Computed values

## Au₂Ga₂SrZn (space group #164)
r²SCAN results
width of hyperbolic range: 0.77 eV
mean interband ε2 from 800 to 2500 nm: 23

## CaMg5Ga2 (space group Immm)
r²SCAN results
states at the Fermi level: 0.35 per eV per atom